Calculated properties

crystal; space group; method; remark; magnetic moment [μB per atom]
MoNi2Cu; Pmmm; r²SCAN; -; 0.00
Nb6Mn6BeGeSi2As2; P3; r²SCAN; -; 0.00
ordered CuTe0.2S0.8; P1; r²SCAN; -; 0.00
CoO; C2/m; r2SCAN+U; -; 0.00
Re3OsN; Pmm2; r²SCAN; -; 0.00
Gd2PdAuSe5; P21/m; r2SCAN+rVV10; the magnetic order is undecided; 1.55
NiPd2Cu; P4/mmm; r²SCAN; -; 0.33
VNi3P3; C2/m; r2SCAN+rVV10; -; 0.00
TiTa2W2B4C3; P-6m2; r²SCAN; -; 0.00
PdV2S4; C2/m; r²SCAN; -; 0.00
IrO(AsO4); P1; r2SCAN+rVV10; -; 0.00
Na4Li5Cu5SiTe9; C2221; HSEsol; -; 0.00